Simulation summary

When the (100) surface of LaAgO (P4/nmm) (8.0 Å film) is calculated with LDA, the ionization potential is 2.99 eV. We ran LDA on a neutral vanadium-on-P antisite defect in a sheet of O5PV (28-atom host supercell) and found that its ionization potential is 8.04 eV. We ran r²SCAN on the BC2CsF8 (010) surface (No. 11) (film thickness 11.3 Å) and found that its ionization potential is 7.73 eV. We ran HSEsol on the chalcopyrite CuGaSe2 (110) surface (film thickness 5.9 Å) and found that its ionization potential is 6.08 eV. When the Cs2I4Mg (100) surface (No. 139) (film thickness 14.5 Å) is calculated with PBEsol+D3, the ionization potential is 4.93 eV. When a two-dimensional (2D) nanosheet of PtSSe (No. 164) (number of layers: 4) is calculated with HSE06+D3(BJ) (remark: doubtful: this k-mesh is coarse for a metal), the ionization potential is 4.62 eV. When the Cl4Cs2O2Ru (100) surface (No. 139) (film thickness 14.5 Å) is calculated with HISS+SOC, the ionization potential is 8.30 eV. We ran rVV10 on a two-dimensional (2D) nanosheet of Bi2OS2 (No. 12) (1L) and found that its ionization potential is 5.46 eV. We ran GGA-PBEsol on the Br4Cl2HfIn2 (001) surface (No. 12) (film thickness 11.9 Å) and found that its ionization potential is 6.26 eV. When the (11-20) surface of Li2TiN2 (P-3m1) (6.1 Å film) is calculated with HSE12s, the ionization potential is 4.42 eV. When the S3Ta2 (110) surface (No. 11) (film thickness 11.4 Å) is calculated with r2SCAN+SOC, the ionization potential is 3.45 eV. When the Hg4MgTe5 (010) surface (No. 160) (film thickness 6.9 Å) is calculated with r²SCAN (remark: doubtful: the cell's symmetry or starting geometry may have kept it from a lower structure), the ionization potential is 5.21 eV. We ran HSE06 on the (11-20) surface of NiSiP2 (P3m1) (5.2 Å film) and found that its ionization potential is 5.21 eV. When the Al2As4Ga3Sb (010) surface (No. 8) (film thickness 8.2 Å) is calculated with HSE06, the ionization potential is 5.43 eV. When the CdSe4TeZn4 (11-20) surface (No. 160) (film thickness 8.2 Å) is calculated with HISS+SOC, the ionization potential is 6.14 eV. When the Al3As3InP (11-20) surface (No. 160) (film thickness 10.1 Å) is calculated with mTASK, the ionization potential is 5.64 eV.